DFT results

[DFT (LDA)] dipotassium diselenide [Cmce] (remark: doubtful: it relaxed to a cell whose proportions differ from the given one's by over 8%): volume = 29.6 Å³/atom
[GLLB-SC] Ba6HfO8 [Fm-3m], at 1 GPa: theoretical smallest direct gap = 5.685 eV
[DFT (LDA)] In4PAsSb2 [P-4m2]: bulk modulus = 54 GPa
[AM05] Ag2SiS3 [Cmc21]: volume = 20.7 Å³/atom